1. B3 AlAs, diffusion of the Sn$_{\mathrm{Al}}$-V$_{\mathrm{Al}}$ complex, path: the lowest for long-range travel, charge -2: DFT-r2SCAN (remark: a rival form or path lies close; not checked against measurements) lowest principal value of the elastic dipole difference, saddle point minus orientation-averaged ground state (positive = expansive) -5.4 eV, intermediate principal value of the saddle-point elastic dipole tensor relative to the orientation-averaged ground state (positive = expansive) -1.4 eV, maximum eigenvalue of the elastic dipole difference P$_{saddle}$ − ⟨P$_{gs}$⟩, with ⟨ ⟩ the average over orientations (positive = expansive) 4.2 eV